PBEsol on r²SCAN+rVV10 geometries gives a free-standing (101) film of 5 cation layers cut from tetragonal (P42/nmc) HfO2 (indexed on a 3.6 × 3.6 × 5.2 Å cell, with 4 HF taken up on each face per 45 Å² cell) (remark: not checked against measurements) an energy of the crystal that it was cut from relative to the bulk monoclinic (P21/c) phase of 134.8 meV per cation. LDA on r²SCAN+rVV10 geometries gives a slab model of the orthorhombic Pca21 ZrO<sub>2</sub> (001) surface (free-standing, 2 cation layers) (polar axis c, with 1 × (OH⁻ added on the positive face and H⁺ added on the negative face) per 27 Å² cell) (remark: not checked against measurements) an energy of the crystal that it was cut from relative to the bulk monoclinic (P21/c) phase of 40.1 meV per cation. HSE06 on r²SCAN+rVV10 geometries gives a slab model of the orthorhombic Pca21 Hf<sub>0.5</sub>Zr<sub>0.5</sub>O<sub>2</sub> (001) surface (free-standing, 6 cation layers) (polar axis c, Hf and Zr in alternate planes, with 1 × (O added as a peroxide) on each face per 26 Å² cell, faces named by its polarization as cut) (remark: not checked against measurements) an energy of the crystal that it was cut from relative to the bulk monoclinic (P21/c) phase of 67.1 meV per cation.